Simulation summary

Within detailed balance with unit sticking on r2SCAN+rVV10//rev-vdW-DF2, cyclo[CH(SiCl3)CHCHCHCH] adsorbed on Si-terminated C49-TiSi2(021) (axes a < c < b) (remark: the same calculation in rev-vdW-DF2 missed its lab check on binding energies) is found to have a log10 of the desorption rate constant in s⁻¹ (200 °C) of 5.3, a log10 of the desorption rate constant in s⁻¹ (300 °C) of 7.7 and a log10 of the desorption rate constant in s⁻¹ (400 °C) of 9.3. The initial uptake of RuO4 after the inhibitor acetylacetone (enol) (100 Pa; a full layer wherever it stays) on clean Cu(111) vs. methylated amorphous SiO2 as a proxy for SiOCH, with Si-CH3 and OH densities of 2.8 and 1.4 nm⁻² (precursor partial pressure 10 Pa) was studied in transition-state theory on r2SCAN+rVV10 (no better than guessing on published processes) (remark: this method missed its lab check on sticking probabilities; first steps on ideal surfaces, not a film's selectivity; one patch of a glass that a learned potential made; the slab may have a lower form; this approach missed its lab check on selectivity; uptake on Cu(111) may be too high; uptake on SiOCH may be too low), where its log10 of the uptake rate on Cu(111) over that on SiOCH (150 °C) equals 13.2, its log10 of the uptake rate on Cu(111) over that on SiOCH (250 °C) equals 11.5 and its log10 of the uptake rate on Cu(111) over that on SiOCH (350 °C) equals 10.2. Within r2SCAN+rVV10, hexafluoroacetylacetone (enol) adsorbed on a free monolayer of MoS2 (0.72 intact molecules per nm²) is found to have a deformation energy of the surface of 0.00 eV, a deformation energy of the adsorbate of 0.02 eV, an interaction energy of the deformed adsorbate and surface of -0.60 eV and a nonlocal dispersion term of the adsorption energy of -0.45 eV. Within DFT-r2SCAN, cleavage fracture on a (111) plane decorated with Au_Cu substitutional defects in Cu (space group #225) (gold sheet concentration 4.52/nm², equivalent to 1 in every 4 primitive planar cells, neutral supercell, split at an interlayer distance of 2.06 Å) (remark: not checked against measurements) is found to have a relaxed work of separation (both faces together) of 2.70 J/m². the surface dissociation step C2H4(ad) → 2 CH2(ad) on ruthenium(10-11) was studied in rev-vdW-DF2, where its C-C distance in the transition state (breaking bond) equals 2.02 Å, its magnitude of the transition state's imaginary frequency (rigid slab) equals 434 cm-1, its net Bader charge on the adsorbate in the transition state equals -0.55 e and its zero-point correction to the forward barrier equals -0.09 eV. Within LAK + Landauer transport, the bcc Mo(110) / 3.6 S atoms per nm² / bcc Mo(110) junction (listed from the bottom up, close-packed rows parallel) (remark: the same calculation in r2SCAN missed its lab check on sharp joins of pure metals; an idealized interface) is found to have a specific resistance of 0.696 fΩ m², a mean electron reflection probability of 43.7 % and a Landauer conductance per area of 0.6285 ×10¹⁵ S/m². The reaction Ga(CH3)3(g) → Ga(CH3)2* + CH3* (dissociative adsorption) at two bonded surface atoms (bare Ge and bare Ge) on otherwise H-covered Ge(110) (1.36 nm² cell) was studied in r2SCAN+rVV10 (remark: not checked against measurements), where its adsorption energy before reaction (negative if bound) equals -0.65 eV and its reaction energy (from the separated reactants to the product) equals -2.10 eV. H2O adsorbed on a full inhibitor layer of aniline (bound by aniline + OH* → C6H6N* + H2O; 4.5 per nm²) on amorphous Al2O3 with 7.2 OH per nm² (1.11 nm² cell, gas at 10 Pa) was studied in transition-state theory on rev-vdW-DF2//r2SCAN+rVV10 (remark: r2SCAN+rVV10 missed its lab check on layers' densities and losses; one patch of a glass that a learned potential made; the slab has a lower form), where its log10 of the equilibrium fractional coverage by the intact molecule, ignoring reactions (250 °C) equals -4.9. One HF molecule in porous organosilica glass (SiCOH) with Me/Si = 2/3 (simulation cell: Si27C18O45H54) (at the limiting aperture of a single model cell, centered 2.59 Å from the closest atom of the undeformed glass, with a nearest contact of 2.27 Å from diffusant H to network O) was studied in r2SCAN on r2SCAN+rVV10 geometries (remark: not checked against measurements; the glass is a bond-switching model; a lower path may be missing), where its barrier to permeation (highest point of the easiest path through the glass, relative to the free gas) equals -0.15 eV and its barrier to diffusion (highest point of the easiest path through the glass, relative to the lowest site) equals 0.27 eV. the gas-phase dissociation ReCl3 → ReCl2 + Cl was studied in r2SCAN-D4//ωB97X-D3(BJ) (remark: not checked against measurements), where its bond dissociation energy at 0 K equals 3.49 eV. An N atom (bonded to H and 2 Si, and to Si of the surface) of intact adsorbed SiMe3(NHSiMe3) on dried amorphous SiO2 surface with strained, exposed Si and a free OH density of 1.4 nm⁻² (θ = 0.69 nm⁻²) was studied in r2SCAN+rVV10 (remark: one small patch, and a learned potential made the glass; the surface is metastable, as it has a lower form), where its bond length N-H equals 1.03 Å, its shortest bond length N-Si equals 1.84 Å, its longest bond length N-Si equals 1.86 Å, its bond length N-Si (to the surface) equals 1.91 Å and its height above the adsorbate-free surface's top heavy atom equals 0.3 Å. the Ga2O3 (-1 1 1) surface (space group #12) (β-gallia-type structure, axes b < c < a, β = 104°, 16.1 Å slab, relaxed in the 1×1 cell, cut between atomic planes 0.30 Å apart, with O outermost on both sides, for the O atom 0.36 Å below the outermost atom) was studied in DFT-r2SCAN, where its outward displacement from the bulk site equals 0.16 Å, its lateral displacement from the bulk site equals 0.46 Å, its Bader charge equals -1.26 e and its shortest O-Ga distance equals 1.797 Å. One impact of a neutral 5 eV F atom on fluorinated (-111) facet of m-HfO2 carrying 18.3 F per nm² (projectile launched perpendicular to the surface, aimed to miss fluorine at height 1.0 Å by 1.14 Å and hafnium at depth 0.5 Å by 1.30 Å, 0 K substrate, negative depths lie above the highest host atom) was studied in r2SCAN molecular dynamics (remark: the total energy wasn't well conserved; one trajectory, not a mean), where its kinetic energy of the slab (at 58.3 fs) equals 2.74 eV, its kinetic energy of the slab (at 100.3 fs) equals 2.25 eV, its kinetic energy of the slab (at 139.3 fs) equals 2.26 eV, its kinetic energy of the slab (at 169.3 fs) equals 2.76 eV and its kinetic energy of the slab (at 211.3 fs) equals 2.67 eV. Within RPBE//r2SCAN+rVV10, the etch step F(g) → F (on the site's own Ge), with none of the surface's bonds parted (the first reaction of F• near the Ge-Ge back bond of (*Ge)2GeF2; once the site has reacted with 1 F2) on Si0.5Ge0.5(100) 2×1 with a single F bonded to each dimer atom (1.22 nm² supercell) (remark: r2SCAN+rVV10 missed its lab check on barriers; a barrierless path may exist; another bond may react more easily; its electronic state is in doubt; one random arrangement of the alloy; semilocal DFT tends to lower or remove radicals' barriers; the etchant has already bound at the start; the saddle may be that of another motion) is found to have an activation barrier (from the start of the path) of 0.56 eV and a transition-state energy (relative to the separated reactants) of -2.76 eV. the transition state for gas-phase addition of SiH4 to MoO2F2 to form MoH(O)(SiH3O)F2 (singlet reaction channel) was studied in ωB97X-D3(BJ), where its magnitude of the imaginary frequency equals 357 cm-1, its Mo-Si distance (additional bond between the two reactants) equals 2.83 Å, its Mo-Si Mayer bond order (additional bond between the two reactants) equals 0.27 and its total Hirshfeld charge on the first reactant's atoms equals -0.05 e. [Cr(C4H4O6)(H2O)4]+ (solvent: water) (octahedral, quartet, ligand bound by 1 alcohol O and 1 carboxyl O, protonated at alcohol O and carboxyl O; ligand, in any protonation state: L-tartrate) was studied in ωB97M-V/SMD//B3LYP-D4 with no outer waters, where its Wiberg bond order from Cr to the ligand's alcohol O equals 0.64, its Wiberg bond order from Cr to the ligand's carboxyl O equals 0.46, its lowest Wiberg bond order from Cr to water equals 0.26 and its highest Wiberg bond order from Cr to water equals 0.35. Within DFT-r2SCAN, Sn_i migration in CoSi2 (space group #225) (remark: not checked against measurements) is found to have a migration barrier (in all three dimensions) of 2.82 eV and a solution energy at the highest saddle (against bulk Sn) of 6.01 eV. an isolated neutral Na–Tc atom pair (lowest-energy spin-unrestricted solution found) was studied in scalar-relativistic Hartree-Fock (remark: unlike r2SCAN's), where its net number of unpaired spins (0.25 Å apart) equals 2, its net number of unpaired spins (0.3 Å apart) equals 2, its net number of unpaired spins (0.35 Å apart) equals 2, its net number of unpaired spins (0.4 Å apart) equals 2 and its net number of unpaired spins (1.6 Å apart) equals 4. Within rev-vdW-DF2, the reaction W(CH)* → W* + CH* on W(110) (remark: this method missed its lab check) is found to have an activation barrier from the adsorbed reactant of 0.12 eV. Within r2SCAN-D4//ωB97X-D3(BJ), the gas-phase abstraction Cu(iPr-amd) + OH → Cu(CH3CH(CH3)NC(CH2)NCH(CH3)CH3) + H2O (iPr-amd: N,N'-diisopropylacetamidinate) (remark: the same calculation in ωB97M-V missed its lab check on activation energies; the saddle lies below the separated products) is found to have an activation enthalpy at 298 K (from separated reactants, doublet path) of -107.9 kJ/mol. Within DFT-r2SCAN, N occupying the oxygen site in a-InGaZnO4 (at an O site originally bonded to Ga at 1.93 Å, Zn at 1.95 Å, Ga at 1.97 Å) (remark: a learned potential made the glass; not checked against measurements, and a related check on crystals missed; a single hole may be bound too weakly; one site in one model) is found to have a transition level below conduction band (0/-1) of -0.01 eV and a transition level above valence band (0/-1) of 1.55 eV. Within DFT-r2SCAN, IrIn2 (space group #70) (r2SCAN-relaxed structure, a < b < c) is found to have a ballistic conductance per area (across the (001) plane) of 0.487 ×10¹⁵ S/m², a ballistic conductance per area (across the (100) plane) of 0.595 ×10¹⁵ S/m², a ballistic conductance per area (across the (010) plane) of 0.492 ×10¹⁵ S/m², a ballistic conductance per area (across the (110) plane) of 0.560 ×10¹⁵ S/m², a ballistic conductance per area (across the (101) plane) of 0.587 ×10¹⁵ S/m² and a ballistic conductance per area (across the (011) plane) of 0.493 ×10¹⁵ S/m². A Si atom (bonded to 1 O at 1.67 Å and 3 Si at 2.32 to 2.35 Å; 4.1 Å from the defect's centre; 1.0 Å into the Si from the interface) at a Si vacancy (charge 0; 1.0 Å into the Si from the interface) in a stack of SiO2/Si(110) interface was studied in r2SCAN ΔSCF on HSE06 geometries (remark: atoms' shifts narrowly missed their lab check; one small model of the interface; atoms move off their sites; the frozen core made Si's shifts 12% too large in test molecules; not converged with the cell's size), where its core-level Si 2p binding-energy shift (relative to the mean line inside the Si without the defect) equals 0.66 eV. InSe monolayer, free-standing, with one top-side Se point vacancy and one Ti atom was studied in RPBE on r2SCAN+rVV10 geometries (remark: the same calculation in r2SCAN+rVV10 missed its lab check), where its energy relative to the free atom (at the transition state for passing through) equals -2.32 eV and its energy relative to an adatom on the pristine sheet (at the transition state for passing through) equals -0.82 eV. Substitutional Sb on the La site in A-type La2O3 (ground-state structure at each charge state q) was studied in DD-r2SCAN (remark: not checked against measurements), where its lowest principal value of the elastic dipole (positive if it expands the crystal) (charge +2, Fermi level at the valence band top) equals -6.9 eV, its middle principal value of the elastic dipole (positive if it expands the crystal) (charge +2, Fermi level at the valence band top) equals -6.5 eV and its highest principal value of the elastic dipole (positive if it expands the crystal) (charge +2, Fermi level at the valence band top) equals 3.9 eV. Al-doped, O-deficient tetragonal HfO2 (P42/nmc) with Al on 6.25% of cation sites and compensating vacancies on 1.56% of O sites (in-plane cell vectors of the polar phase's (111) plane scaled by -2% biaxial strain, own orientation of lowest energy, one special quasi-random Hf30Al2O63 cell) was studied in r2SCAN+rVV10 (remark: not checked against measurements; the tetragonal cell is distorted, and is tetragonal only on average), where its mean optical permittivity equals 4.61. Within ωB97X-D3(BJ), gaseous VCp2⁺ (triplet, cation of: bis(cyclopentadienyl)vanadium) is found to have a zero-point energy of 4.659 eV. the gas-phase EI fragmentation pathway OsH3 + e⁻ → OsH2 + H⁺ + 2e⁻ was studied in B2GP-PLYP-D3(BJ)//ωB97X-D3(BJ) (remark: not checked against measurements), where its thermochemical threshold energy at 0 K equals 16.51 eV. Within r2SCAN ΔSCF on HSE06 geometries, an O atom (bonded to 1 Si at 1.68 Å and 2 Al at 1.84 to 2.10 Å; 1.8 Å from the defect's centre; 1.2 Å into the amorphous Al2O3 from the interface) at an O vacancy (charge 0; 0.2 Å into the amorphous Al2O3 from the interface) in a stack of Al2O3/Si(001) interface (remark: atoms' shifts narrowly missed their lab check; one small model of the interface; includes a wider rearrangement of the stack) is found to have a core-level O 1s binding-energy shift (relative to the mean line inside the amorphous Al2O3 without the defect) of -0.20 eV. CH3Cl adsorbed on the Ni/Si-terminated NiSi(111) surface was studied in r2SCAN+rVV10//rev-vdW-DF2 (remark: the same calculation in rev-vdW-DF2 missed its lab check on binding energies), where its harmonic free energy of adsorption at 10 Pa (200 °C) equals 0.60 eV, its harmonic free energy of adsorption at 10 Pa (300 °C) equals 0.80 eV and its harmonic free energy of adsorption at 10 Pa (400 °C) equals 1.00 eV. Within DFT-r2SCAN, atomic oxygen adsorbed on L12-structured Al3Li(111) at one atom per cell (111 Å² surface supercell) (remark: not checked against measurements) is found to have a fraction of reflected electrons that keep their in-plane wavevector of 0.75 and a fraction of electrons reflected into another band of 0.37. Within rev-vdW-DF2, an adsorbed Pt3 cluster on fully H-capped 4H-SiC(0001) (one Si–H bond per top-layer Si) (minimum-energy geometry found, adsorbate–surface reaction allowed) (remark: the same calculation in r2SCAN+rVV10 missed its lab check; it reacts with the surface, and a lower structure may well be missing) is found to have a binding energy per atom against isolated adatoms (positive if bound) of 0.77 eV and an energy per atom relative to the bulk metal of 0.93 eV.